Pb (001)/baddeleyite-structured HfO₂ (−111) stack by r²SCAN+rVV10 with HSE06 band edges => E_c − E_F at the interface 1.58 eV
GaN channel with an amorphous Ta₀.₈Y₀.₂O₂.₃ dielectric by r²SCAN with hybrid band edges (remark: a learned potential made the glass; this method failed a lab check: barrier for electrons) => conduction band offset ΔE_c (positive if lower in GaN) 1.321 eV
V₃B₂/CdSe (000-1) contact by r²SCAN with HSE06 band edges (remark: this method failed its lab check) => E_c − E_F at the interface -0.09 eV, E_F − E_v at the interface 1.51 eV
P4/mmm FePt(101) on P-3m1 SrMg2As2(10-11) by r²SCAN+rVV10 with HSE06 band edges (remark: this method failed a lab check: a barrier's change between two metals on one substrate) => E_c − E_F at the interface 0.70 eV, E_F − E_v at the interface 1.16 eV
WN (0001) on a trigonal SiO₂ (01-11) substrate by r²SCAN+rVV10 with HSE06 band edges (remark: this method failed a lab check: a barrier's change between two metals on one substrate) => E_c − E_F at the interface 3.29 eV, E_F − E_v at the interface 4.57 eV
PrMg₂ (110) on a La₂Zr₂O₇ (110) substrate by r²SCAN+rVV10 with HSE06 band edges (remark: this method failed a lab check: a barrier's change between two metals on one substrate; 4f levels left out) => E_c − E_F at the interface 1.18 eV, E_F − E_v at the interface 4.37 eV
P63/mmc AlTi4N3(0001) on Fm-3m Ba2MgWO6(111) by r²SCAN+rVV10 with HSE06 band edges (remark: this method failed a lab check: a barrier's change between two metals on one substrate) => E_c − E_F at the interface 0.25 eV, E_F − E_v at the interface 4.04 eV
TiPt₃/ZnO (10-10) contact by r²SCAN with HSE06 band edges (remark: this method failed its lab check) => E_c − E_F at the interface -0.10 eV, E_F − E_v at the interface 2.60 eV